DFT results

Task: estimate the PBEsol ΔSCF on r²SCAN+rVV10 geometries result for a C atom (bonded to 2 H and C, and to Ga of the surface) of intact adsorbed (3-dimethylaminopropyl)dimethylindium on bare amorphous InGaZnO4 (coverage 0.86 per nm²) (remark: its lab check passed, but had no case like this; one small patch, and a learned potential made the glass; partly dissociated, with a bond stretched by over 18%; at best metastable, as a reacted form is lower).
Answer: E_B(C 1s) (adsorbate-free surface E_vac = 0, calibrated to one experimental line) 289.35 eV

Task: estimate the PBEsol ΔSCF on r²SCAN+rVV10 geometries result for a C atom (in a molecule with no bond to the surface; bonded to 2 C and N) of intact adsorbed aniline on SiO₂ (amorphous, 4.1 surface OH per nm²) (at a coverage of 0.69/nm²) (remark: its lab check passed, but had no case like this; one small patch, and a learned potential made the glass; the surface is metastable, as it has a lower form).
Answer: E_B(C 1s) (adsorbate-free surface E_vac = 0, calibrated to one experimental line) 291.24 eV

Q: What does HSE06 ΔSCF on r²SCAN+rVV10 geometries give for a C atom (in a molecule with no bond to the surface; bonded to 2 O and C) of intact adsorbed acetic acid on Si(100)-2×1 surface saturated with H–Si–Si–OH dimers, all oriented the same way within a row (at a coverage of 0.85/nm²) (remark: at best metastable, as a reacted form is lower; less sure, as electrons probably drifted into a level that the hole pulls down; a charge-transfer final state, so the main line may lie higher)?
A: The E_B(C 1s) (adsorbate-free surface E_vac = 0, calibrated to one experimental line) is 293.26 eV.

Task: estimate the r²SCAN ΔSCF on r²SCAN+rVV10 geometries result for a C atom (bonded to 2 H, N and C; one of 2 alike) of intact adsorbed SiH3(NEt2) on Al₂O₃ (amorphous, 7.2 surface OH per nm²) (at a coverage of 0.90/nm²) (remark: its lab check passed, but had no case like this; one small patch, and a learned potential made the glass; the surface is metastable, as it has a lower form).
Answer: E_B(C 1s) (adsorbate-free surface E_vac = 0, calibrated to one experimental line) 291.15 eV